Calculated properties

| Compound | Case | Functional | Remark | Smallest-magnitude principal value of the ⁹¹Zr hyperfine tensor [MHz] | ⁹¹Zr hyperfine interaction tensor eigenvalue of second-largest magnitude [MHz] | ⁹¹Zr principal hyperfine coupling constant of largest magnitude [MHz] |
|---|---|---|---|---|---|---|
| monoclinic ZrO2 | Ca–Cl complex (Ca_Zr–Cl_O), charge -2, spin 1/2, on the O site with 3 Zr at a mean 2.09 Å, about C1 symmetry, nucleus: Zr with 6 O at 2.05 to 2.29 Å and 1 Cl at 2.47 Å, with the most spin | HSE06 | hardly checked against measurements for such a metal; much of the isotropic part may be the PAW potential's error; the isotropic part is numerically unsure by about 3 MHz; the orbital term is left out, and may be large; the isotropic part lacks core polarization | 35.8 | 55.7 | 75.6 |